crystal & symmetry & case & functional & remark & result \\
\hline
trigonal ordered Ga$_{0.25}$Al$_{0.75}$P$_{0.5}$As$_{0.5}$ & P3m1, No. 156 & neutral aluminum-on-phosphorus antisite (next to 4 Al), 32-atom supercell, referenced to the pure elements & DFT-LDA & doubtful: it includes the strain energy of another functional's geometry & defect formation enthalpy ΔH$_{f}$ 3.71 eV \\
monoclinic Ca$_{2}$ZnGa$_{6}$ intermetallic & C2/m, No. 12 & (110) facet, 15.1 Å thick & r2SCAN+D3(BJ) & - & work function φ 3.27 eV \\
tetragonal MnGaAl intermetallic & P4$_{2}$/mmc, No. 131 & neutral hydrogen interstitial, 24-atom supercell & r2SCAN meta-GGA & - & near-Fermi-level density of states (DOS, window half-width ≈ 0.4 eV) 0.402 states/eV per atom; electron spin polarization in an energy window around E$_{F}$ -13.38 %; net spin magnetic moment per cell 15.66 μB; largest atomic spin magnetic moment 2.612 μB \\
tetragonal ordered W$_{0.5}$Mo$_{2.5}$Al & P-4m2, No. 115 & neutral molybdenum vacancy (site 1 of 2), 32-atom supercell & r2SCAN meta-GGA & - & near-Fermi-level density of states (DOS, window half-width ≈ 0.4 eV) 0.494 states/eV per atom \\
Mg2Sn2P3As & C2 & Au substituting for Mg, 1 in 12 & TM & doubtful: it includes the strain energy of another functional's geometry & substitution energy E$_{sub}$ 2.21 eV \\
trigonal ordered ZnS$_{0.5}$Se$_{0.25}$Te$_{0.25}$ & P3m1, No. 156 & neutral selenium-on-sulfur antisite (site 2 of 4), 48-atom supercell & r2SCAN meta-GGA & - & mean outward displacement of first-shell atoms from the defect site 0.087 Å; maximum host-atom displacement 0.089 Å \\
monoclinic ordered W$_{0.5}$Mo$_{1.5}$C & P2, No. 3 & neutral molybdenum vacancy (site 1 of 3), 24-atom supercell, referenced to the pure elements & HSE06 hybrid DFT & doubtful: it includes the strain energy of another functional's geometry & defect formation enthalpy ΔH$_{f}$ 2.67 eV \\
orthorhombic CrCuMn$_{2}$O$_{4}$F$_{4}$ & Immm, No. 71 & - & HSEsol & - & largest atomic spin magnetic moment 3.459 μB \\